DFT results

formula & space group & case & theory & remark & E$_{form}$ [eV per atom] \\
\hline
MnRhTe & F$\bar{4}$3m & - & DFT-PBEsol & - & -0.18 \\
carbon dioxide-III & - & - & r²SCAN+D4 & - & -1.40 \\
Cs$_{4}$Au$_{2}$BiP & Amm2 & - & rSCAN & doubtful: it includes the strain energy of another functional's geometry & -0.52 \\
Cd$_{3}$Hg$_{3}$S$_{2}$Se$_{4}$ & P3m1 & - & hybrid DFT (HSE06) & - & -0.51 \\
FeGa$_{5}$ & I4/mcm & - & DFT (LDA) & doubtful: it includes the strain energy of another functional's geometry & -0.13 \\
VRu & Imma & - & DFT (r2SCAN) & - & -0.28 \\
SmPt2Zn2 & P4/mmm & - & DFT-PBEsol & - & -0.70 \\
Sr$_{3}$Sc$_{4}$O$_{9}$ & R3 & - & BEEF-vdW & doubtful: it includes the strain energy of another functional's geometry & -3.34 \\
NaCa2BiO5 & Immm & - & DFT (LDA) & doubtful: it includes the strain energy of another functional's geometry & -2.01 \\
FePd$_{3}$Pt$_{5}$ & Imm2 & magnetic ordering: ferromagnetic & DFT (LDA) & doubtful: it includes the strain energy of another functional's geometry & -0.08 \\
RbLuTe2 & P63/mmc & - & MACE-MPA-0 (machine-learned potential) & - & -1.37 \\
NbMo$_{5}$ & P$\bar{3}$m1 & - & hybrid DFT (HSE06) & doubtful: it includes the strain energy of another functional's geometry & -0.06 \\
Ba$_{2}$IrZnS$_{6}$ & Fm$\bar{3}$m & - & SCAN+rVV10 & - & -1.03 \\
RbYSe2 & R-3m & - & SevenNet-0 (machine-learned potential) & - & -1.76 \\
SrInAgSSe$_{2}$ & Cmcm & - & DFT (r2SCAN) & - & -1.05 \\
MgCuAgI$_{4}$ & Ama2 & - & DFT (r2SCAN) & - & -0.78 \\
HfTi$_{2}$S$_{6}$ & C2/m & - & DFT-PBEsol & - & -1.23 \\
Pb2HgZnSe4 & Pmmm & - & hybrid DFT (HSE06) & doubtful: it includes the strain energy of another functional's geometry & -0.38 \\
Au$_{2}$Mg$_{3}$ & R$\bar{3}$m & - & vdW-DF-cx & doubtful: it includes the strain energy of another functional's geometry & -0.26 \\
Ti$_{4}$PtS$_{10}$ & C2/m & - & optB88-vdW & doubtful: it includes the strain energy of another functional's geometry & -1.40 \\
PdNiGe & P4/nmm & - & DFT-PBEsol & - & -0.51 \\
Fe$_{3}$In$_{2}$B$_{2}$ & Cmmm & magnetic ordering: ferromagnetic & DFT (r2SCAN) & doubtful: it includes the strain energy of another functional's geometry & 0.09 \\
SrCuO$_{2}$ & Cmmm & - & MACE-MPA-0 (machine-learned potential) & - & -1.70 \\
CdPb$_{4}$S$_{3}$Se$_{2}$ & I4/mmm & - & MS-PBEl & doubtful: it includes the strain energy of another functional's geometry & -0.44 \\